DFT results

1. tetragonal MnSe (manganese selenide) (I-4m2, tetragonal): PBEsol+DMFT computed bandgap 2.32 eV [experiment: MnSe (NaCl type, Fm-3m): band gap 2.5 eV]
2. LuMo5 (P4/mmm), +1% uniaxial strain along [100]: TM computed bandgap 0.00 eV
3. trigonal lanthanum platinum iodide (LaPtI) (P-3m1, trigonal): HSE06+D3 computed bandgap 1.38 eV
4. monoclinic InGa3N3As (Cm, monoclinic), ε_biax = +3% in the (010) plane, all other strains zero: DFT-HSE06 computed bandgap 0.00 eV